DFT results

When a Zn atom (bonded to 4 O at 1.89 to 2.03 Å) in amorphous InGaZnO₄ with a low mass density of 4.75 g cm⁻³ (undefected host, quenched structure no. 2) is calculated with r2SCAN meta-GGA (remark: such values missed their lab check; a learned potential made the glass; the sign means little, as η is near 1), the C_Q(⁶⁷Zn) is -19.2 MHz and the η (EFG) is 0.94.